First-principles data

Ba2NiIrSi2 (No. 115) by r²SCAN+rVV10 (remark: metallic, and in good metals electrons carry most of the heat) => bulk over shear modulus 1.81, longitudinal sound speed 2.99 km/s, transverse sound speed 1.69 km/s, mean sound speed 1.87 km/s, Debye temperature 187 K, minimum lattice thermal conductivity 0.40 W/(m K)
PdAu5 (Cmmm) by r²SCAN (remark: metallic, and in good metals electrons carry most of the heat) => bulk over shear modulus 6.30, longitudinal sound speed 3.29 km/s, transverse sound speed 1.19 km/s, mean sound speed 1.35 km/s, Debye temperature 157 K, minimum lattice thermal conductivity 0.48 W/(m K)
Sc4Ga3 (No. 148) by r²SCAN (remark: metallic, and in good metals electrons carry most of the heat) => bulk over shear modulus 1.98, longitudinal sound speed 5.30 km/s, transverse sound speed 2.91 km/s, mean sound speed 3.24 km/s, Debye temperature 359 K, minimum lattice thermal conductivity 0.85 W/(m K)
YBiCu2O2Se2 (P4mm) by r²SCAN => bulk over shear modulus 2.36, longitudinal sound speed 4.26 km/s, transverse sound speed 2.22 km/s, mean sound speed 2.48 km/s, Debye temperature 288 K, minimum lattice thermal conductivity 0.74 W/(m K)
Sc4NbCo5 (No. 123) by r²SCAN (remark: metallic, and in good metals electrons carry most of the heat) => bulk over shear modulus 1.69, longitudinal sound speed 5.77 km/s, transverse sound speed 3.32 km/s, mean sound speed 3.69 km/s, Debye temperature 441 K, minimum lattice thermal conductivity 1.1 W/(m K)
CaPt2ZnAl (I-4m2) by r²SCAN (remark: metallic, and in good metals electrons carry most of the heat) => bulk over shear modulus 3.89, longitudinal sound speed 3.95 km/s, transverse sound speed 1.73 km/s, mean sound speed 1.95 km/s, Debye temperature 219 K, minimum lattice thermal conductivity 0.59 W/(m K)
Ca2MgN2 (No. 14) by r²SCAN => bulk over shear modulus 1.51, longitudinal sound speed 6.52 km/s, transverse sound speed 3.87 km/s, mean sound speed 4.29 km/s, Debye temperature 510 K, minimum lattice thermal conductivity 1.3 W/(m K)
As2Se2S (No. 12) by r²SCAN+rVV10 => bulk over shear modulus 1.28, longitudinal sound speed 3.29 km/s, transverse sound speed 2.04 km/s, mean sound speed 2.25 km/s, Debye temperature 233 K, minimum lattice thermal conductivity 0.50 W/(m K)
MgZr5Al3 (No. 193) by r²SCAN (remark: metallic, and in good metals electrons carry most of the heat) => bulk over shear modulus 1.60, longitudinal sound speed 6.02 km/s, transverse sound speed 3.52 km/s, mean sound speed 3.90 km/s, Debye temperature 426 K, minimum lattice thermal conductivity 0.98 W/(m K)
NiPtCuZn (F-43m) by r²SCAN (remark: metallic, and in good metals electrons carry most of the heat) => bulk over shear modulus 3.67, longitudinal sound speed 4.57 km/s, transverse sound speed 2.04 km/s, mean sound speed 2.31 km/s, Debye temperature 295 K, minimum lattice thermal conductivity 0.89 W/(m K)
ZnSc2Se4 (Fd-3m) by r²SCAN => bulk over shear modulus 2.30, longitudinal sound speed 4.80 km/s, transverse sound speed 2.52 km/s, mean sound speed 2.82 km/s, Debye temperature 292 K, minimum lattice thermal conductivity 0.66 W/(m K)
Mn4N3 (No. 139) by r²SCAN (remark: metallic, and in good metals electrons carry most of the heat) => bulk over shear modulus 1.40, longitudinal sound speed 6.69 km/s, transverse sound speed 4.05 km/s, mean sound speed 4.48 km/s, Debye temperature 616 K, minimum lattice thermal conductivity 1.8 W/(m K)
CaRuGe (No. 129) by r²SCAN (remark: metallic, and in good metals electrons carry most of the heat) => bulk over shear modulus 1.68, longitudinal sound speed 4.71 km/s, transverse sound speed 2.72 km/s, mean sound speed 3.01 km/s, Debye temperature 327 K, minimum lattice thermal conductivity 0.75 W/(m K)
CaY2Se2S2 (No. 10) by r²SCAN+rVV10 => bulk over shear modulus 1.48, longitudinal sound speed 4.95 km/s, transverse sound speed 2.95 km/s, mean sound speed 3.27 km/s, Debye temperature 325 K, minimum lattice thermal conductivity 0.68 W/(m K)
HfNi12Ga3 (No. 123) by r²SCAN (remark: metallic, and in good metals electrons carry most of the heat) => bulk over shear modulus 2.15, longitudinal sound speed 5.75 km/s, transverse sound speed 3.08 km/s, mean sound speed 3.44 km/s, Debye temperature 454 K, minimum lattice thermal conductivity 1.3 W/(m K)
Cu2CdSiSe2S2 (No. 5) by r²SCAN => bulk over shear modulus 2.60, longitudinal sound speed 4.77 km/s, transverse sound speed 2.41 km/s, mean sound speed 2.70 km/s, Debye temperature 293 K, minimum lattice thermal conductivity 0.71 W/(m K)
GeS (No. 156) by r²SCAN+rVV10 => bulk over shear modulus 1.52, longitudinal sound speed 3.64 km/s, transverse sound speed 2.16 km/s, mean sound speed 2.39 km/s, Debye temperature 247 K, minimum lattice thermal conductivity 0.54 W/(m K)
AgZnAl (No. 156) by r²SCAN (remark: metallic, and in good metals electrons carry most of the heat) => bulk over shear modulus 3.96, longitudinal sound speed 4.31 km/s, transverse sound speed 1.87 km/s, mean sound speed 2.11 km/s, Debye temperature 251 K, minimum lattice thermal conductivity 0.71 W/(m K)
ZnVO3 (No. 62) by r²SCAN+U => bulk over shear modulus 2.00, longitudinal sound speed 7.89 km/s, transverse sound speed 4.32 km/s, mean sound speed 4.82 km/s, Debye temperature 674 K, minimum lattice thermal conductivity 2.0 W/(m K)
Co2VSe4 (No. 8) by r²SCAN (remark: metallic, and in good metals electrons carry most of the heat) => bulk over shear modulus 2.07, longitudinal sound speed 4.52 km/s, transverse sound speed 2.45 km/s, mean sound speed 2.73 km/s, Debye temperature 315 K, minimum lattice thermal conductivity 0.79 W/(m K)
Na10EuSn12 (No. 217) by r²SCAN => bulk over shear modulus 1.89, longitudinal sound speed 3.07 km/s, transverse sound speed 1.71 km/s, mean sound speed 1.91 km/s, Debye temperature 181 K, minimum lattice thermal conductivity 0.37 W/(m K)
SrNbAsO6 (No. 149) by r²SCAN => bulk over shear modulus 2.29, longitudinal sound speed 6.02 km/s, transverse sound speed 3.16 km/s, mean sound speed 3.53 km/s, Debye temperature 442 K, minimum lattice thermal conductivity 1.2 W/(m K)
Zr2As2TeSe (No. 44) by r²SCAN (remark: metallic, and in good metals electrons carry most of the heat) => bulk over shear modulus 1.46, longitudinal sound speed 5.10 km/s, transverse sound speed 3.05 km/s, mean sound speed 3.38 km/s, Debye temperature 359 K, minimum lattice thermal conductivity 0.80 W/(m K)
Ni7Ga3 (C2/m) by r²SCAN (remark: metallic, and in good metals electrons carry most of the heat) => bulk over shear modulus 2.49, longitudinal sound speed 5.74 km/s, transverse sound speed 2.93 km/s, mean sound speed 3.28 km/s, Debye temperature 437 K, minimum lattice thermal conductivity 1.3 W/(m K)